DFT results

(0001)-oriented C14 HfAl2 surface (P63/mmc)
functional: r2SCAN
remark: on the Hf side of (0001), next to Hf
kinetic barrier to dissociation of surface-bound H2O with the r2SCAN meta-GGA: 0.42 eV
r²SCAN co-adsorption energy of adjacent H2O fragments: -2.50 eV
r2SCAN transition-state energy for H2O dissociation: -0.679 eV

(11-20)-oriented Mn3Co3Ga2 surface (R3m)
functional: r2SCAN
remark: on (11−20), O next to Mn, H to Co
kinetic barrier to dissociation of surface-bound H2O with the r2SCAN meta-GGA: 0.53 eV
r2SCAN transition-state energy for H2O dissociation: -0.001 eV

(001)-oriented BaRu2Ga2B surface (P4/mmm)
functional: r2SCAN
remark: on (001), O next to Ba, H to Ba and Ga
kinetic barrier to dissociation of surface-bound H2O with the r2SCAN meta-GGA: 0.54 eV
r2SCAN transition-state energy for H2O dissociation: -0.178 eV

Li15Sn4 (I-43d), (110) surface
functional: r2SCAN
remark: on the second side of (110), nearest to Li
kinetic barrier to dissociation of surface-bound H2O with the r2SCAN meta-GGA: 0.14 eV
r2SCAN transition-state energy for H2O dissociation: -0.941 eV